Calculated properties

monoclinic KCrF<sub>3</sub> | r2SCAN+U | vibrational free energy (50 K) 40 meV/atom | vibrational free energy (100 K) 36 meV/atom | vibrational free energy (200 K) 19 meV/atom | vibrational free energy (298 K) -7 meV/atom | vibrational free energy (600 K) -131 meV/atom | vibrational free energy (1000 K) -352 meV/atom
Ti<sub>3</sub>O<sub>3</sub>N<sub>2</sub> (space group Cmcm, #63) | r2SCAN | vibrational free energy (50 K) 76 meV/atom | vibrational free energy (100 K) 75 meV/atom | vibrational free energy (200 K) 69 meV/atom | vibrational free energy (298 K) 56 meV/atom | vibrational free energy (600 K) -17 meV/atom | vibrational free energy (1000 K) -169 meV/atom
Tb<sub>5</sub>O<sub>4</sub>(SeO<sub>3</sub>)<sub>2</sub>Cl<sub>3</sub> (space group C2/m, #12) | r2SCAN | vibrational free energy (50 K) 55 meV/atom | vibrational free energy (100 K) 52 meV/atom | vibrational free energy (200 K) 38 meV/atom | vibrational free energy (298 K) 16 meV/atom | vibrational free energy (600 K) -90 meV/atom | vibrational free energy (1000 K) -287 meV/atom
LaNiSn<sub>2</sub> (space group Cmcm, #63) | r2SCAN | vibrational free energy (50 K) 23 meV/atom | vibrational free energy (100 K) 17 meV/atom | vibrational free energy (200 K) -8 meV/atom | vibrational free energy (298 K) -44 meV/atom | vibrational free energy (600 K) -199 meV/atom | vibrational free energy (1000 K) -465 meV/atom
AsTeCl (space group P3m1) | r2SCAN+rVV10 | vibrational free energy (50 K) 22 meV/atom | vibrational free energy (100 K) 16 meV/atom | vibrational free energy (200 K) -9 meV/atom | vibrational free energy (298 K) -46 meV/atom | vibrational free energy (600 K) -204 meV/atom | vibrational free energy (1000 K) -473 meV/atom
In(SeO3)F (space group P-1) | r2SCAN | vibrational free energy (50 K) 62 meV/atom | vibrational free energy (100 K) 59 meV/atom | vibrational free energy (200 K) 47 meV/atom | vibrational free energy (298 K) 26 meV/atom | vibrational free energy (600 K) -74 meV/atom | vibrational free energy (1000 K) -261 meV/atom
LaCuFeO4(O2) (space group P1) | r2SCAN+U | vibrational free energy (50 K) 62 meV/atom | vibrational free energy (100 K) 60 meV/atom | vibrational free energy (200 K) 48 meV/atom | vibrational free energy (298 K) 28 meV/atom | vibrational free energy (600 K) -69 meV/atom | vibrational free energy (1000 K) -254 meV/atom
Ga<sub>2</sub>VMoO<sub>6</sub> (space group C2/c, #15) | r2SCAN+U | vibrational free energy (50 K) 71 meV/atom | vibrational free energy (100 K) 70 meV/atom | vibrational free energy (200 K) 62 meV/atom | vibrational free energy (298 K) 47 meV/atom | vibrational free energy (600 K) -34 meV/atom | vibrational free energy (1000 K) -196 meV/atom
MnCoGe (space group P3m1) | r2SCAN | vibrational free energy (50 K) 34 meV/atom | vibrational free energy (100 K) 31 meV/atom | vibrational free energy (200 K) 14 meV/atom | vibrational free energy (298 K) -13 meV/atom | vibrational free energy (600 K) -139 meV/atom | vibrational free energy (1000 K) -366 meV/atom
FeB-type YNi (space group Pnma, #62) | r2SCAN | vibrational free energy (50 K) 23 meV/atom | vibrational free energy (100 K) 18 meV/atom | vibrational free energy (200 K) -5 meV/atom | vibrational free energy (298 K) -40 meV/atom | vibrational free energy (600 K) -191 meV/atom | vibrational free energy (1000 K) -451 meV/atom
Cs2MnTe2 (space group Ibam) | r2SCAN+rVV10 | vibrational free energy (50 K) 13 meV/atom | vibrational free energy (100 K) 3 meV/atom | vibrational free energy (200 K) -34 meV/atom | vibrational free energy (298 K) -82 meV/atom | vibrational free energy (600 K) -274 meV/atom | vibrational free energy (1000 K) -589 meV/atom
Mg2FeH6 (space group Fm-3m) | r2SCAN | vibrational free energy (50 K) 158 meV/atom | vibrational free energy (100 K) 157 meV/atom | vibrational free energy (200 K) 153 meV/atom | vibrational free energy (298 K) 144 meV/atom | vibrational free energy (600 K) 95 meV/atom | vibrational free energy (1000 K) -12 meV/atom
Ti<sub>3</sub>Al (space group P6<sub>3</sub>/mmc, #194) | r2SCAN | vibrational free energy (50 K) 43 meV/atom | vibrational free energy (100 K) 41 meV/atom | vibrational free energy (200 K) 30 meV/atom | vibrational free energy (298 K) 9 meV/atom | vibrational free energy (600 K) -97 meV/atom | vibrational free energy (1000 K) -295 meV/atom
NaGeTaO5 (space group C2/c) | r2SCAN | vibrational free energy (50 K) 68 meV/atom | vibrational free energy (100 K) 66 meV/atom | vibrational free energy (200 K) 56 meV/atom | vibrational free energy (298 K) 38 meV/atom | vibrational free energy (600 K) -53 meV/atom | vibrational free energy (1000 K) -228 meV/atom
SrAg<sub>2</sub>SnS<sub>4</sub> (space group I222, #23) | r2SCAN | vibrational free energy (50 K) 28 meV/atom | vibrational free energy (100 K) 21 meV/atom | vibrational free energy (200 K) -3 meV/atom | vibrational free energy (298 K) -39 meV/atom | vibrational free energy (600 K) -191 meV/atom | vibrational free energy (1000 K) -451 meV/atom
Sr<sub>2</sub>Ag(PO<sub>4</sub>)<sub>2</sub> (space group C2/m, #12) | r2SCAN | vibrational free energy (50 K) 79 meV/atom | vibrational free energy (100 K) 77 meV/atom | vibrational free energy (200 K) 66 meV/atom | vibrational free energy (298 K) 48 meV/atom | vibrational free energy (600 K) -40 meV/atom | vibrational free energy (1000 K) -210 meV/atom
Nd3UO6Cl3 (space group P63/m) | r2SCAN | vibrational free energy (50 K) 48 meV/atom | vibrational free energy (100 K) 46 meV/atom | vibrational free energy (200 K) 31 meV/atom | vibrational free energy (298 K) 8 meV/atom | vibrational free energy (600 K) -103 meV/atom | vibrational free energy (1000 K) -307 meV/atom
CaZnNiF<sub>6</sub> (space group P4<sub>2</sub>nm, #102) | r2SCAN+U | vibrational free energy (50 K) 48 meV/atom | vibrational free energy (100 K) 46 meV/atom | vibrational free energy (200 K) 34 meV/atom | vibrational free energy (298 K) 13 meV/atom | vibrational free energy (600 K) -91 meV/atom | vibrational free energy (1000 K) -287 meV/atom
Mo | r2SCAN | vibrational free energy (50 K) 36 meV/atom | vibrational free energy (100 K) 34 meV/atom | vibrational free energy (200 K) 20 meV/atom | vibrational free energy (298 K) -5 meV/atom | vibrational free energy (600 K) -123 meV/atom | vibrational free energy (1000 K) -338 meV/atom
Ba<sub>2</sub>Si<sub>5</sub>N<sub>8</sub> (space group Pmn2<sub>1</sub>, #31) | r2SCAN | vibrational free energy (50 K) 96 meV/atom | vibrational free energy (100 K) 95 meV/atom | vibrational free energy (200 K) 89 meV/atom | vibrational free energy (298 K) 77 meV/atom | vibrational free energy (600 K) 11 meV/atom | vibrational free energy (1000 K) -127 meV/atom
RbKCa<sub>2</sub>Sb<sub>2</sub> (space group P4mm, #99) | r2SCAN+rVV10 | vibrational free energy (50 K) 19 meV/atom | vibrational free energy (100 K) 11 meV/atom | vibrational free energy (200 K) -19 meV/atom | vibrational free energy (298 K) -60 meV/atom | vibrational free energy (600 K) -231 meV/atom | vibrational free energy (1000 K) -518 meV/atom
Fr<sub>4</sub>RbHg<sub>3</sub>F<sub>12</sub> (space group Im-3m, #229) | r2SCAN | vibrational free energy (50 K) 23 meV/atom | vibrational free energy (100 K) 16 meV/atom | vibrational free energy (200 K) -13 meV/atom | vibrational free energy (298 K) -53 meV/atom | vibrational free energy (600 K) -218 meV/atom | vibrational free energy (1000 K) -496 meV/atom
CrP4O12 (space group P-1) | r2SCAN+U | vibrational free energy (50 K) 100 meV/atom | vibrational free energy (100 K) 99 meV/atom | vibrational free energy (200 K) 92 meV/atom | vibrational free energy (298 K) 80 meV/atom | vibrational free energy (600 K) 13 meV/atom | vibrational free energy (1000 K) -126 meV/atom
Fr<sub>2</sub>AgCmCl<sub>6</sub> (space group Fm-3m, #225) | r2SCAN+rVV10 | vibrational free energy (50 K) 17 meV/atom | vibrational free energy (100 K) 7 meV/atom | vibrational free energy (200 K) -26 meV/atom | vibrational free energy (298 K) -71 meV/atom | vibrational free energy (600 K) -253 meV/atom | vibrational free energy (1000 K) -555 meV/atom